formula	space group	case	measured	method	remark	result
TaVSi$_2$As$_2$	P4mm, No. 99	-	-	WC	-	density of states within about 0.2 eV of the Fermi energy 0.268 states/eV per atom
A15 Cr$_3$Si	-	-	-	r²SCAN+rVV10	-	density of states within about 0.2 eV of the Fermi energy 0.644 states/eV per atom
SrCaPtCu	F-43m	-	-	BLYP	-	density of states within about 0.2 eV of the Fermi energy 0.542 states/eV per atom; avg. Fermi velocity v$_F$ 5.851 10⁵ m/s
La-Zn-Al compound LaZnAl	Imm2, No. 44	+2% biaxial strain in the (001) plane	-	r²SCAN+SOC	-	density of states within about 0.2 eV of the Fermi energy 0.382 states/eV per atom; E(ε) − E(0) 6.461 meV per atom; average of the two in-plane principal stresses (tension taken as positive) 2.241 GPa
tantalum titanium nitride TaTiN$_2$	Pmc2$_1$, No. 26	-	-	OFR2	-	density of states within about 0.2 eV of the Fermi energy 0.427 states/eV per atom
La2PtGa3	Imm2	-	-	LDA	-	density of states within about 0.2 eV of the Fermi energy 0.799 states/eV per atom
FePt	P4/nmm	-	FePt (CuAuI type, P4/mmm): ordered moment = 2.8 μB (for Fe, 300 K, atomically ordered)	r2SCAN	doubtful: it relaxed to a cell whose proportions differ from the given one's by over 8%	density of states within about 0.2 eV of the Fermi energy 0.605 states/eV per atom; avg. Fermi velocity v$_F$ 4.160 10⁵ m/s; spin polarization near the Fermi level -61.68 %; maximum site-projected spin moment 3.189 Bohr magnetons
HfTiGaC	P-3m1	-	-	optB88-vdW	-	density of states within about 0.2 eV of the Fermi energy 0.340 states/eV per atom